Calculated properties

Compound & Symmetry & System & Theory & E_form [eV] \\
\hline
Ga4Al3P3As4 & R3m & neutral As vacancy (site 3 of 4), 42-atom cell, from the pure elements & r2SCAN+rVV10 & 4.2 \\
MoWSSe3 & P-6m2, hexagonal & neutral selenium-site vacancy (site 3 of 3), 36-atom cell, chemical potentials of the pure elements & SevenNet-0+D3(BJ) (machine-learned potential) & 2.8 \\